| Crystal | Symmetry | System | Functional | Remark | Result |
|---|---|---|---|---|---|
| tetragonal Al2BP2As (100) surface | I-4m2 | 3.6 Å thick | DFT-r2SCAN | - | valence band maximum below the vacuum level 5.34 eV |
| trigonal Pt5S4Se3Te3 | P3m1 | neutral Te-on-Se antisite defect (site 1 of 3), supercell of 45 atoms | DFT-r2SCAN | - | DOS near EF (about ±0.4 eV) 0.251 states/eV per atom |
| CaPd2Sn | - | (100) film, thickness: approx. 8 Å, indexing: ordered cell, substitution: Pb for outermost Sn | DFT-HSE06 | - | DOS near EF (about ±0.2 eV) 0.457 states/eV per atom |
| triclinic Ga6AlAs4Sb3 | P1 | neutral Ga vacancy (site 6 of 6), vs. pure elements, 28 atoms/cell | DFT-HSE06 | doubtful: it includes the strain energy of another functional's geometry | formation enthalpy 3.33 eV |